Calculations on C$_{7}$H$_{2}$NBr$_{2}$Cl (P2$_{1}$/m) with r2SCAN+rVV10 yield a u$_{rms}$(C) along a at 298 K of 0.157 angstrom, an rms displacement of C along the b axis at 298 K of 0.154 angstrom, an rms thermal displacement of C atoms parallel to c at 298 K of 0.160 angstrom, a u$_{rms}$(H) along a at 298 K of 0.226 angstrom, an rms displacement of H along the b axis at 298 K of 0.180 angstrom and an rms thermal displacement of H atoms parallel to c at 298 K of 0.234 angstrom. With DFT-r2SCAN, we obtain for KNaPrTaO5 (P4/nmm) an rms thermal displacement of Ta atoms parallel to c at 298 K of 0.066 angstrom, a root-mean-square displacement of tantalum perpendicular to the c axis at 298 K of 0.069 angstrom, an rms thermal displacement of O atoms parallel to c at 298 K of 0.109 angstrom and a root-mean-square displacement of oxygen perpendicular to the c axis at 298 K of 0.091 angstrom. Calculations on NaSr$_{2}$PuO$_{6}$ (P2$_{1}$/c) with DFT-r2SCAN yield a u$_{rms}$(Pu) along a at 298 K of 0.068 angstrom, an rms displacement of Pu along the b axis at 298 K of 0.067 angstrom, an rms thermal displacement of Pu atoms parallel to c at 298 K of 0.067 angstrom, a u$_{rms}$(O) along a at 298 K of 0.104 angstrom, an rms displacement of O along the b axis at 298 K of 0.103 angstrom and an rms thermal displacement of O atoms parallel to c at 298 K of 0.106 angstrom. With DFT-r2SCAN, we obtain for La2Ag2O2SeS (P4mm) an rms thermal displacement of Se atoms parallel to c at 298 K of 0.095 angstrom, a root-mean-square displacement of selenium perpendicular to the c axis at 298 K of 0.099 angstrom, an rms thermal displacement of S atoms parallel to c at 298 K of 0.097 angstrom and a root-mean-square displacement of sulfur perpendicular to the c axis at 298 K of 0.104 angstrom.